Simulation summary

HSE06 predicts that a threefold-coordinated Ga atom with one dangling bond and three N neighbours, near the interface between HfO$_2$ and GaN(0001) (0.7 Å into the GaN from interface 1, the Ga face, (0001), of GaN against HfO2, total charge 0, reaction: Ga-H + H′2 → Ga-H′ + HH′) (remark: one path at one site in one model; not checked against measurements) has an energy of the initial state relative to the neutral passivated site alone and H2 in the gas of 0.56 eV, an energy of the transition state relative to the neutral passivated site alone and H2 in the gas of 2.04 eV and an energy of the final state relative to the neutral passivated site alone and H2 in the gas of 0.56 eV.